{"formula": "model SiOCH: methylated a-SiO2, 2.8 Si-CH3 nm⁻², 1.4 OH nm⁻²", "case": "reaction O-[C3H9Si]* + CoCp2 → O-Co(C5H5)* + [C3H9Si]C5H5 (CoCp2 = bis(cyclopentadienyl)cobalt) at a full inhibitor layer of (dimethylamino)trimethylsilane (bound by SiMe3(NMe2) + H* → SiC3H9* + C2H7N; 0.7 per nm²), 1.45 nm² cell", "xc": "HSE06-D3(BJ)//r2SCAN+rVV10", "remark": "not checked against measurements; its electronic state is in doubt; one patch of a glass that a learned potential made; the slab may have a lower form", "ΔE_rxn (separated reactants → separated products) [eV]": 1.42}